A15 V3Pt (No. 223)
functional: r2SCAN
imaginary part of the dielectric constant due to interband transitions at 0.5 eV: 114
imaginary part of the dielectric constant due to interband transitions at 0.75 eV: 72
imaginary part of the dielectric constant due to interband transitions at 1 eV: 52
imaginary part of the dielectric constant due to interband transitions at 1.25 eV: 51
imaginary part of the dielectric constant due to interband transitions at 1.5 eV: 53
imaginary part of the dielectric constant due to interband transitions at 2 eV: 39

MgRh2In2 (No. 127)
functional: r2SCAN
imaginary part of the dielectric constant due to interband transitions at 0.5 eV: 22
imaginary part of the dielectric constant due to interband transitions at 0.75 eV: 24
imaginary part of the dielectric constant due to interband transitions at 1 eV: 23
imaginary part of the dielectric constant due to interband transitions at 1.25 eV: 19
imaginary part of the dielectric constant due to interband transitions at 1.5 eV: 18
imaginary part of the dielectric constant due to interband transitions at 2 eV: 13

Au2GeP2 (C2/m)
functional: r2SCAN
imaginary part of the dielectric constant due to interband transitions at 0.5 eV: 30
imaginary part of the dielectric constant due to interband transitions at 0.75 eV: 23
imaginary part of the dielectric constant due to interband transitions at 1 eV: 13
imaginary part of the dielectric constant due to interband transitions at 1.25 eV: 11
imaginary part of the dielectric constant due to interband transitions at 1.5 eV: 13
imaginary part of the dielectric constant due to interband transitions at 2 eV: 15

HfZr6Nb (No. 38)
functional: r2SCAN
imaginary part of the dielectric constant due to interband transitions at 0.5 eV: 101
imaginary part of the dielectric constant due to interband transitions at 0.75 eV: 68
imaginary part of the dielectric constant due to interband transitions at 1 eV: 54
imaginary part of the dielectric constant due to interband transitions at 1.25 eV: 50
imaginary part of the dielectric constant due to interband transitions at 1.5 eV: 39
imaginary part of the dielectric constant due to interband transitions at 2 eV: 24

Mg5In (Cmmm)
functional: r2SCAN
imaginary part of the dielectric constant due to interband transitions at 0.5 eV: 86
imaginary part of the dielectric constant due to interband transitions at 0.75 eV: 78
imaginary part of the dielectric constant due to interband transitions at 1 eV: 56
imaginary part of the dielectric constant due to interband transitions at 1.25 eV: 46
imaginary part of the dielectric constant due to interband transitions at 1.5 eV: 32
imaginary part of the dielectric constant due to interband transitions at 2 eV: 12

YNiGa5 (No. 123)
functional: r2SCAN
imaginary part of the dielectric constant due to interband transitions at 0.5 eV: 42
imaginary part of the dielectric constant due to interband transitions at 0.75 eV: 31
imaginary part of the dielectric constant due to interband transitions at 1 eV: 30
imaginary part of the dielectric constant due to interband transitions at 1.25 eV: 27
imaginary part of the dielectric constant due to interband transitions at 1.5 eV: 27
imaginary part of the dielectric constant due to interband transitions at 2 eV: 28

Ba3Au9Sn2 (Immm)
functional: r2SCAN
imaginary part of the dielectric constant due to interband transitions at 0.5 eV: 50
imaginary part of the dielectric constant due to interband transitions at 0.75 eV: 50
imaginary part of the dielectric constant due to interband transitions at 1 eV: 45
imaginary part of the dielectric constant due to interband transitions at 1.25 eV: 38
imaginary part of the dielectric constant due to interband transitions at 1.5 eV: 24
imaginary part of the dielectric constant due to interband transitions at 2 eV: 17

Ni4Cu3Zn2 (C2/m)
functional: r2SCAN
imaginary part of the dielectric constant due to interband transitions at 0.5 eV: 57
imaginary part of the dielectric constant due to interband transitions at 0.75 eV: 47
imaginary part of the dielectric constant due to interband transitions at 1 eV: 38
imaginary part of the dielectric constant due to interband transitions at 1.25 eV: 30
imaginary part of the dielectric constant due to interband transitions at 1.5 eV: 24
imaginary part of the dielectric constant due to interband transitions at 2 eV: 17

Ca9In4H (I4/m)
functional: r2SCAN
imaginary part of the dielectric constant due to interband transitions at 0.5 eV: 33
imaginary part of the dielectric constant due to interband transitions at 0.75 eV: 24
imaginary part of the dielectric constant due to interband transitions at 1 eV: 33
imaginary part of the dielectric constant due to interband transitions at 1.25 eV: 26
imaginary part of the dielectric constant due to interband transitions at 1.5 eV: 20
imaginary part of the dielectric constant due to interband transitions at 2 eV: 13

LaAu2InGa (P4/nmm)
functional: r2SCAN
imaginary part of the dielectric constant due to interband transitions at 0.5 eV: 64
imaginary part of the dielectric constant due to interband transitions at 0.75 eV: 43
imaginary part of the dielectric constant due to interband transitions at 1 eV: 33
imaginary part of the dielectric constant due to interband transitions at 1.25 eV: 23
imaginary part of the dielectric constant due to interband transitions at 1.5 eV: 21
imaginary part of the dielectric constant due to interband transitions at 2 eV: 18

NaPd3O4 (No. 223)
functional: r2SCAN
imaginary part of the dielectric constant due to interband transitions at 0.5 eV: 30
imaginary part of the dielectric constant due to interband transitions at 0.75 eV: 20
imaginary part of the dielectric constant due to interband transitions at 1 eV: 8.2
imaginary part of the dielectric constant due to interband transitions at 1.25 eV: 4.7
imaginary part of the dielectric constant due to interband transitions at 1.5 eV: 8.6
imaginary part of the dielectric constant due to interband transitions at 2 eV: 11

CaTiSe3 (No. 194)
functional: r2SCAN+rVV10
imaginary part of the dielectric constant due to interband transitions at 3 eV: 8.3
imaginary part of the dielectric constant due to interband transitions at 5 eV: 7.8

Ta4GaC2S (P-6m2)
functional: r2SCAN
imaginary part of the dielectric constant due to interband transitions at 3 eV: 13
imaginary part of the dielectric constant due to interband transitions at 5 eV: 10

Zr2CuGeSi3 (No. 63)
functional: r2SCAN
imaginary part of the dielectric constant due to interband transitions at 0.5 eV: 35
imaginary part of the dielectric constant due to interband transitions at 0.75 eV: 34
imaginary part of the dielectric constant due to interband transitions at 1 eV: 39
imaginary part of the dielectric constant due to interband transitions at 1.25 eV: 30
imaginary part of the dielectric constant due to interband transitions at 1.5 eV: 27
imaginary part of the dielectric constant due to interband transitions at 2 eV: 24

Sc5TiP6 (No. 12)
functional: r2SCAN
imaginary part of the dielectric constant due to interband transitions at 3 eV: 13
imaginary part of the dielectric constant due to interband transitions at 5 eV: 9.5

W3MoTe2Se2S4 (P3m1)
functional: r2SCAN+rVV10
imaginary part of the dielectric constant due to interband transitions at 0.5 eV: 0.04
imaginary part of the dielectric constant due to interband transitions at 0.75 eV: 0.11
imaginary part of the dielectric constant due to interband transitions at 1 eV: 1.2
imaginary part of the dielectric constant due to interband transitions at 1.25 eV: 2.2
imaginary part of the dielectric constant due to interband transitions at 1.5 eV: 3.7
imaginary part of the dielectric constant due to interband transitions at 2 eV: 8.4

LaY2Pt2AgIn3 (No. 38)
functional: r2SCAN
imaginary part of the dielectric constant due to interband transitions at 0.5 eV: 36
imaginary part of the dielectric constant due to interband transitions at 0.75 eV: 23
imaginary part of the dielectric constant due to interband transitions at 1 eV: 25
imaginary part of the dielectric constant due to interband transitions at 1.25 eV: 34
imaginary part of the dielectric constant due to interband transitions at 1.5 eV: 31
imaginary part of the dielectric constant due to interband transitions at 2 eV: 19

La8CoNiIr2 (No. 65)
functional: r2SCAN
imaginary part of the dielectric constant due to interband transitions at 0.5 eV: 45
imaginary part of the dielectric constant due to interband transitions at 0.75 eV: 31
imaginary part of the dielectric constant due to interband transitions at 1 eV: 25
imaginary part of the dielectric constant due to interband transitions at 1.25 eV: 31
imaginary part of the dielectric constant due to interband transitions at 1.5 eV: 31
imaginary part of the dielectric constant due to interband transitions at 2 eV: 16

LaNi3PtB (No. 191)
functional: r2SCAN
imaginary part of the dielectric constant due to interband transitions at 0.5 eV: 48
imaginary part of the dielectric constant due to interband transitions at 0.75 eV: 39
imaginary part of the dielectric constant due to interband transitions at 1 eV: 42
imaginary part of the dielectric constant due to interband transitions at 1.25 eV: 33
imaginary part of the dielectric constant due to interband transitions at 1.5 eV: 23
imaginary part of the dielectric constant due to interband transitions at 2 eV: 28

Ca4SiP (No. 123)
functional: r2SCAN
imaginary part of the dielectric constant due to interband transitions at 0.5 eV: 0.76
imaginary part of the dielectric constant due to interband transitions at 0.75 eV: 0.20
imaginary part of the dielectric constant due to interband transitions at 1 eV: 0.10
imaginary part of the dielectric constant due to interband transitions at 1.25 eV: 0.18
imaginary part of the dielectric constant due to interband transitions at 1.5 eV: 1.4
imaginary part of the dielectric constant due to interband transitions at 2 eV: 4.5

ZnAlSn2As4 (No. 121)
functional: r2SCAN+rVV10
imaginary part of the dielectric constant due to interband transitions at 0.5 eV: 5.3
imaginary part of the dielectric constant due to interband transitions at 0.75 eV: 7.4
imaginary part of the dielectric constant due to interband transitions at 1 eV: 6.0
imaginary part of the dielectric constant due to interband transitions at 1.25 eV: 2.9
imaginary part of the dielectric constant due to interband transitions at 1.5 eV: 4.6
imaginary part of the dielectric constant due to interband transitions at 2 eV: 1.9

Ag4Zn (I4/mmm)
functional: r2SCAN
imaginary part of the dielectric constant due to interband transitions at 3 eV: 2.3
imaginary part of the dielectric constant due to interband transitions at 5 eV: 3.7

Sc6PtAs2 (P-62m)
functional: r2SCAN
imaginary part of the dielectric constant due to interband transitions at 0.5 eV: 37
imaginary part of the dielectric constant due to interband transitions at 0.75 eV: 26
imaginary part of the dielectric constant due to interband transitions at 1 eV: 27
imaginary part of the dielectric constant due to interband transitions at 1.25 eV: 24
imaginary part of the dielectric constant due to interband transitions at 1.5 eV: 27
imaginary part of the dielectric constant due to interband transitions at 2 eV: 12

Sr3PdAs4 (No. 71)
functional: r2SCAN+rVV10
imaginary part of the dielectric constant due to interband transitions at 0.5 eV: 2.6
imaginary part of the dielectric constant due to interband transitions at 0.75 eV: 4.8
imaginary part of the dielectric constant due to interband transitions at 1 eV: 3.8
imaginary part of the dielectric constant due to interband transitions at 1.25 eV: 7.7
imaginary part of the dielectric constant due to interband transitions at 1.5 eV: 14
imaginary part of the dielectric constant due to interband transitions at 2 eV: 7.0

SrScGa2Al2 (P-3m1)
functional: r2SCAN
imaginary part of the dielectric constant due to interband transitions at 0.5 eV: 66
imaginary part of the dielectric constant due to interband transitions at 0.75 eV: 34
imaginary part of the dielectric constant due to interband transitions at 1 eV: 26
imaginary part of the dielectric constant due to interband transitions at 1.25 eV: 22
imaginary part of the dielectric constant due to interband transitions at 1.5 eV: 15
imaginary part of the dielectric constant due to interband transitions at 2 eV: 19

HfZrMnRu (P4mm)
functional: r2SCAN
imaginary part of the dielectric constant due to interband transitions at 0.5 eV: 40
imaginary part of the dielectric constant due to interband transitions at 0.75 eV: 38
imaginary part of the dielectric constant due to interband transitions at 1 eV: 28
imaginary part of the dielectric constant due to interband transitions at 1.25 eV: 26
imaginary part of the dielectric constant due to interband transitions at 1.5 eV: 20
imaginary part of the dielectric constant due to interband transitions at 2 eV: 18

Ba3Si4 (Immm)
functional: r2SCAN
imaginary part of the dielectric constant due to interband transitions at 0.5 eV: 24
imaginary part of the dielectric constant due to interband transitions at 0.75 eV: 24
imaginary part of the dielectric constant due to interband transitions at 1 eV: 22
imaginary part of the dielectric constant due to interband transitions at 1.25 eV: 12
imaginary part of the dielectric constant due to interband transitions at 1.5 eV: 8.4
imaginary part of the dielectric constant due to interband transitions at 2 eV: 6.7

BaCu5In (No. 119)
functional: r2SCAN
imaginary part of the dielectric constant due to interband transitions at 0.5 eV: 96
imaginary part of the dielectric constant due to interband transitions at 0.75 eV: 60
imaginary part of the dielectric constant due to interband transitions at 1 eV: 35
imaginary part of the dielectric constant due to interband transitions at 1.25 eV: 28
imaginary part of the dielectric constant due to interband transitions at 1.5 eV: 27
imaginary part of the dielectric constant due to interband transitions at 2 eV: 11

SrMg2Pt2 (No. 139)
functional: r2SCAN
imaginary part of the dielectric constant due to interband transitions at 0.5 eV: 31
imaginary part of the dielectric constant due to interband transitions at 0.75 eV: 26
imaginary part of the dielectric constant due to interband transitions at 1 eV: 17
imaginary part of the dielectric constant due to interband transitions at 1.25 eV: 12
imaginary part of the dielectric constant due to interband transitions at 1.5 eV: 9.7
imaginary part of the dielectric constant due to interband transitions at 2 eV: 14

BaAgO2 (No. 63)
functional: r2SCAN
imaginary part of the dielectric constant due to interband transitions at 3 eV: 2.6
imaginary part of the dielectric constant due to interband transitions at 5 eV: 2.9

Hf3NbAl2C2 (No. 156)
functional: r2SCAN
imaginary part of the dielectric constant due to interband transitions at 0.5 eV: 44
imaginary part of the dielectric constant due to interband transitions at 0.75 eV: 34
imaginary part of the dielectric constant due to interband transitions at 1 eV: 25
imaginary part of the dielectric constant due to interband transitions at 1.25 eV: 20
imaginary part of the dielectric constant due to interband transitions at 1.5 eV: 20
imaginary part of the dielectric constant due to interband transitions at 2 eV: 15

NbNi4As2 (No. 136)
functional: r2SCAN
imaginary part of the dielectric constant due to interband transitions at 3 eV: 14
imaginary part of the dielectric constant due to interband transitions at 5 eV: 7.8